First-principles data

| Compound | Space group | System | Functional | Remark | Result |
|---|---|---|---|---|---|
| Ti3FeAl4 | P4/mmm | - | PBEsol | - | density 4.342 g/cm³; mean distance to the nearest neighbour 2.669 Å; lattice constant a 2.825 Å; lattice constant c 14.73 Å; mean distance from the Ti site to its 14 nearest neighbours 2.960 Å |
| GaAl2N2Sb | I-4m2, No. 119 | - | PBEsol | - | density of states within about 0.2 eV of the Fermi level 0.460 states/eV per atom; Drude plasma energy (mean over directions) 5.368 eV; Drude plasma energy (in the basal plane) 6.274 eV; Drude plasma energy (along c) 2.775 eV; resistivity times mean free path, ρλ (mean over directions) 13.49 10⁻¹⁶ Ω m²; resistivity times mean free path, ρλ (in the basal plane) 11.34 10⁻¹⁶ Ω m² |
| LaLu3N2Se2F2 | Cm, No. 8 | - | PBEsol | - | volume 18.5 Å³/atom |
| Sn3Te | P4/mmm, No. 123 | - | PBEsol | - | volume 29.1 Å³/atom |
| GaAl2BSb4 | P3m1, No. 156 | - | PET-MAD-S 1.6 (machine-learned potential) | - | volume 26.4 Å³/atom |
| Li5InO4 | C2/m, No. 12 | - | LC-ωPBE | - | calculated band gap 8.45 eV |
| CaBaTi2O6 | Amm2, No. 38 | - | PBEsol | - | shear modulus (Hill average) 58.81 GPa; Young's modulus (Hill average) 148.1 GPa; transverse speed of sound in a polycrystal 3.443 km/s; elastic Debye temperature 492.8 K |
| InGa3P2Sb2 | P3m1 | +3% biaxial strain in the (0001) plane, other dimensions held | HSE06 | - | density of states within about 0.2 eV of the Fermi level 0.025 states/eV per atom; energy relative to the unstrained cell 21.02 meV/atom; mean in-plane stress, positive in tension 4.042 GPa |
| La2Y2Pt2O | I4/mmm, No. 139 | - | LAK | doubtful: the average over energy may be far from the value at the Fermi level itself, and can even change the other way | density of states within about 0.2 eV of the Fermi level 0.688 states/eV per atom |
| BeCdGe2As4 | I-42m | - | PBEsol | without LO-TO splitting | highest zone-center phonon 514 cm-1 |
| InAl5P6 | C222, No. 21 | - | HSE06 | without LO-TO splitting | highest zone-center phonon 452 cm-1 |
| ZrAgGa5 | P4/mmm | - | LDA | - | formation energy -0.22 eV/atom |